First-principles data

Task: estimate the r2SCAN+rVV10 result for trigonal Cs3Pb2CuCl9 (space group P-3m1).
Answer: net magnetic moment 0.00 μB per atom

Q: What does r2SCAN give for orthorhombic CsPtWO6 (space group Imma)?
A: The net magnetic moment is 0.05 μB per atom.

Task: estimate the r2SCAN+rVV10 result for CePu3Br8 (space group C2/m).
Answer: net magnetic moment 0.00 μB per atom

Task: estimate the r2SCAN+U result for monoclinic ZnNi2O3(O2) (space group C2/m).
Answer: net magnetic moment 0.00 μB per atom

Task: estimate the r2SCAN result for Sc6Ni2Sb (space group Immm).
Answer: net magnetic moment 0.08 μB per atom

Q: What does r2SCAN+U+rVV10 give for monoclinic RbMgMnBr5 (space group C2/c)?
A: The net magnetic moment is 0.00 μB per atom.

Q: What does r2SCAN give for monoclinic Sc2Fe2C3 (space group C2/m)?
A: The net magnetic moment is 0.00 μB per atom.

Task: estimate the r2SCAN+rVV10 result for trigonal Nb3Te2Se4 (space group P3m1).
Answer: net magnetic moment 0.00 μB per atom

Q: What does r2SCAN give for monoclinic Nb2Mn4Al3C3 (space group C2/c)?
A: The net magnetic moment is 0.00 μB per atom.

Q: What does r2SCAN give for cubic MnPdAuIn (space group F-43m)?
A: The net magnetic moment is 1.10 μB per atom.

Q: What does r2SCAN+U give for tetragonal Li6FeO4 (space group P42/nmc)?
A: The net magnetic moment is 0.36 μB per atom.

Q: What does r2SCAN give for tetragonal Sr2BiCu3O6 (space group P4/mmm)?
A: The net magnetic moment is 0.00 μB per atom.

Q: What does r2SCAN give for tetragonal Sr9In4N (space group I4/m)?
A: The net magnetic moment is 0.00 μB per atom.

Task: estimate the r2SCAN result for monoclinic HgMnIO6 (space group C2).
Answer: net magnetic moment 0.00 μB per atom

Task: estimate the r2SCAN result for triclinic BaAg(SeO4)2 (space group P-1).
Answer: net magnetic moment 0.00 μB per atom

Task: estimate the r2SCAN+U+rVV10 result for monoclinic TlPb2MnCl8 (space group P2/m).
Answer: net magnetic moment 0.00 μB per atom